Simulation summary

With r²SCAN, we obtain for beta-zirconium a density of 6.62 g/cc, a formation energy with respect to competing phases of 132 meV per atom and a N(EF) of 1.69 per eV per atom. Experiment gives it a density of 6.4 g/cm³ (β (bcc), high-temperature phase).

With r2SCAN+rVV10, we obtain for Na₅P₃O₁₀·6H₂O in P1̄ a density of 2.16 g/cc, a formation energy with respect to competing phases of 13 meV per atom and a cohesive energy of the solid of 4.26 eV/atom. When it is measured, the density is 2.12 g/cm³.

Calculations on Nb₂Mn₃Co in P6₃/mmc with r²SCAN yield a density of 8.10 g/cc, a formation energy with respect to competing phases of 40 meV per atom, a cohesive energy of the solid of 4.63 eV/atom and a N(EF) of 0.79 per eV per atom.

With r²SCAN, we obtain for TaB (tantalum monoboride) in Cmcm a density of 14.18 g/cc, a formation energy with respect to competing phases of -69 meV per atom, a cohesive energy of the solid of 7.96 eV/atom and a N(EF) of 0.20 per eV per atom. Measurements on TaB (Cmcm) find a density of 14.29 g/cm³ (orthorhombic, X-ray density).

Calculations on Sc7Ni2Te2 in Imm2 with r²SCAN yield a density of 4.82 g/cc, a formation energy with respect to competing phases of 5 meV per atom, a cohesive energy of the solid of 4.51 eV/atom and a N(EF) of 0.74 per eV per atom.

Calculations on ScSbS3 in Pnma with r2SCAN+rVV10 yield a density of 3.80 g/cc, a formation energy with respect to competing phases of 1 meV per atom and a cohesive energy of the solid of 4.50 eV/atom.

With r²SCAN, we obtain for spinel cadmium indium oxide a density of 6.93 g/cc, a formation energy with respect to competing phases of -17 meV per atom and a cohesive energy of the solid of 4.16 eV/atom. Measurements on it find a density of 6.92 g/cm³ (spinel, powder).

Calculations on MgZr(BO₃)₂ in R3̄ with r²SCAN yield a density of 3.91 g/cc, a formation energy with respect to competing phases of 16 meV per atom and a cohesive energy of the solid of 6.72 eV/atom.

Calculations on Sr₅Al₅Sn in P6̄m2 with r²SCAN yield a density of 3.62 g/cc, a formation energy with respect to competing phases of 1 meV per atom, a cohesive energy of the solid of 3.16 eV/atom and a N(EF) of 0.35 per eV per atom.

Calculations on ilmenite-type MgSnO3 in R-3 with r²SCAN yield a density of 5.62 g/cc, a formation energy with respect to competing phases of 9 meV per atom and a cohesive energy of the solid of 5.01 eV/atom.

With r²SCAN, we obtain for TbV₄Fe₈ in I4/mmm a density of 7.63 g/cc, a formation energy with respect to competing phases of 76 meV per atom and a N(EF) of 0.54 per eV per atom.

Calculations on W2TeS3 in P3m1 with vdW-DF-cx yield a density of 8.50 g/cc and a formation energy with respect to competing phases of 61 meV per atom.

With r²SCAN, we obtain for LaTiSbO₆ in P312 a density of 5.48 g/cc, a formation energy with respect to competing phases of 8 meV per atom and a cohesive energy of the solid of 5.98 eV/atom.

With r2SCAN+rVV10, we obtain for MgAu₂ in Pnma a density of 13.54 g/cc, a formation energy with respect to competing phases of 11 meV per atom, a cohesive energy of the solid of 3.59 eV/atom and a N(EF) of 0.27 per eV per atom.

With r²SCAN, we obtain for Ga₂CS in I4̄2d a density of 4.83 g/cc, a formation energy with respect to competing phases of 117 meV per atom and a cohesive energy of the solid of 4.33 eV/atom.

With r2SCAN+D4, we obtain for Ge₃Te₄ in R3̄m a density of 6.30 g/cc, a formation energy with respect to competing phases of 35 meV per atom and a N(EF) of 0.62 per eV per atom.

Calculations on CdBiSb in P1 with r2SCAN+rVV10 yield a density of 8.46 g/cc, a formation energy with respect to competing phases of 116 meV per atom, a cohesive energy of the solid of 2.14 eV/atom and a N(EF) of 0.38 per eV per atom.

Calculations on SrMgCl4 in I41/a with r²SCAN yield a density of 2.69 g/cc, a formation energy with respect to competing phases of 26 meV per atom and a cohesive energy of the solid of 3.91 eV/atom.

Calculations on Cs4IrO5 in I4 with r²SCAN yield a density of 5.76 g/cc, a formation energy with respect to competing phases of 35 meV per atom and a cohesive energy of the solid of 3.69 eV/atom.

Calculations on LiAsF₆·3H₂O in P6₃mc with r2SCAN+rVV10 yield a density of 2.65 g/cc, a formation energy with respect to competing phases of -4 meV per atom and a cohesive energy of the solid of 3.72 eV/atom.

Calculations on Cu2Ga2TeS3 in C2 with r²SCAN yield a density of 4.95 g/cc, a formation energy with respect to competing phases of 42 meV per atom and a cohesive energy of the solid of 3.64 eV/atom.

Calculations on Ba₂V₃O₉ in P2₁ with r²SCAN yield a density of 4.54 g/cc, a formation energy with respect to competing phases of 3 meV per atom and a cohesive energy of the solid of 6.08 eV/atom.

Calculations on CdAl4Sb4S in R3m with r2SCAN+rVV10 yield a density of 4.33 g/cc, a formation energy with respect to competing phases of 16 meV per atom and a cohesive energy of the solid of 3.42 eV/atom.

With r²SCAN, we obtain for wurtsalt ZnZrN2 in P3m1 a density of 6.23 g/cc, a formation energy with respect to competing phases of -57 meV per atom and a cohesive energy of the solid of 5.30 eV/atom.